Computed values

Q: What does GW (G0W0@PBE) give for RbCsF₂ (space group P4/mmm, No. 123)?
A: The calculated band gap is 8.10 eV.

Q: What does DFT (PBE) give for a freestanding sheet of MoReS₄?
A: The mean nearest-neighbor separation is 2.386 Å, the vertical distance between the top and bottom atoms is 3.226 Å, the lattice parameter a is 3.110 Å, the b is 11.41 Å and the mean Re-site bond distance (CN = 6) is 2.404 Å.

Q: What does PET-MAD-S 1.6+D3(BJ) (machine-learned potential) give for AlGa₃In₃P₇ (space group R3m, No. 160)?
A: The elastic modulus C44 is 34.88 GPa, the ν_VRH is 0.275, the Vickers hardness (empirical model) is 5.960 GPa, the longitudinal wave speed cL in a polycrystal is 5.468 km/s, the transverse acoustic velocity vT in polycrystalline form is 3.048 km/s and the elastic Debye temperature θD is 359.2 K.

Q: What does DFT-LDA give for Sc2Bi2As3Cl3 (space group C2/m)?
A: The density of states N(E) averaged over approximately EF ± 0.2 eV is 0.146 states/eV per atom.

Q: What does PBEsol+U give for HfGeSi2O8 (space group Immm)?
A: The volume per atom is 9.4 Å3/atom.

Task: estimate the PBE+U result for CoGdGeSi₂ (space group Cmmm, No. 65).
Answer: volume per atom 17.3 Å3/atom

Task: estimate the rSCAN result for TiSnPb₂O₆ (space group P4mm, No. 99) (-1.5% (001) biaxial strain).
Answer: calculated direct gap Eg,dir 2.287 eV

Q: What does DFT (PBEsol) give for Mg2Cu3Au (space group R-3m)?
A: The calculated band gap is 0.00 eV.

Task: estimate the PET-OMat-S+D3(BJ) (machine-learned potential) result for Hf₃Si₃N₈ (space group R3̄m, No. 166) (remark: without LO-TO splitting).
Answer: top zone-centre optical mode 898 cm^-1

Q: What does DFT (PBE) give for Pb₃Ge₂Si (space group P3m1, No. 156)?
A: The volume per atom is 32.6 Å3/atom.

Task: estimate the PET-MAD-S 1.6 (machine-learned potential) result for Sn₃Na (space group Pm3̄m, No. 221).
Answer: bulk modulus K 40 GPa

Q: What does SevenNet-l3i5 (machine-learned potential) give for WP (tungsten monophosphide) (space group P6̄m2, No. 187) (+1% [112̄0] uniaxial strain)?
A: The E_strain is 0.666 meV/atom and the uniaxial tensile stress (negative in compression) is 1.469 GPa.

Q: What does DFT (PBE) give for TaTiSi₄ (space group F222, No. 22)?
A: The formation energy per atom is -0.52 eV atom⁻¹.

Q: What does r2SCAN meta-GGA give for AlInN₂ (space group Pna2₁, No. 33) (-1% [010] uniaxial strain)?
A: The lattice parameter a is 5.735 Å, the b is 6.580 Å, the lattice parameter c is 5.373 Å, the density is 5.563 g/cm^3, the mean nearest-neighbor separation is 1.950 Å and the minimum first-shell coordination distance d_min of N is 1.877 Å.

Task: estimate the PET-OMat-S (machine-learned potential) result for Al₂InNP₂ (space group I4̄m2, No. 119) (remark: without LO-TO splitting).
Answer: top zone-centre optical mode 472 cm^-1

Q: What does r2SCAN meta-GGA give for Ag2AuAl (space group P3m1) (at 2.5 GPa)?
A: The lattice parameter a is 2.941 Å, the lattice parameter c is 8.835 Å, the density is 11.03 g/cm^3, the mean nearest-neighbor separation is 2.719 Å and the mean Au-site bond distance (CN = 12) is 2.860 Å.

Q: What does DFT (PBE) give for In2GaAlO4 (space group P-3m1)?
A: The formation energy per atom is -1.77 eV atom⁻¹.

Q: What does DFT (PBE) give for BaSrTi₂O₆ (BST 50/50) (space group Fm3̄m, No. 225) (+2% (111) biaxial strain)?
A: The lattice parameter a is 8.058 Å, the density is 5.293 g/cm^3, the mean nearest-neighbor separation is 2.176 Å, the minimum first-shell coordination distance d_min of Ba is 2.820 Å, the maximum first-shell bond length around barium is 2.877 Å and the strain component in the direction normal to (111) is -1.045 %.

Q: What does PET-MAD-S 1.6 (machine-learned potential) give for GeSi₇ (space group P4̄3m, No. 215) (-2.4% (001) biaxial strain)?
A: The volume per atom is 19.9 Å3/atom.

Task: estimate the r2SCAN meta-GGA result for ScYSi₂O₇ (space group C2, No. 5) (+2.4% (001) biaxial strain).
Answer: E_strain 9.850 meV/atom and mean biaxial stress (tension positive) 5.330 GPa

Q: What does optB88-vdW give for BiSbSe3 (space group P21/m)?
A: The volume per atom is 29.5 Å3/atom.

Task: estimate the PBE+D4 result for Sb₂Se₂Te (space group R3̄m, No. 166) (+2% (0001) biaxial strain) (remark: doubtful: the gap is so narrow that the bands may be crossed or inverted).
Answer: calculated direct gap Eg,dir 0.019 eV

Q: What does DFT (PBEsol) give for Fe4CoNi3 (space group P4mm) (+2.4% biaxial strain in the (100) plane, other dimensions held)?
A: The magnetization M is 1.70 μ_B/atom.

Task: estimate the DFT (PBEsol) result for YLuO₃ (space group P3m1, No. 156).
Answer: shear modulus (VRH average) 50.18 GPa, isotropic Young's modulus in the Voigt–Reuss–Hill (VRH) scheme 136.2 GPa, elastic modulus C11 272.4 GPa, elastic modulus C12 159.6 GPa, elastic modulus C13 106.1 GPa and elastic modulus C33 192.2 GPa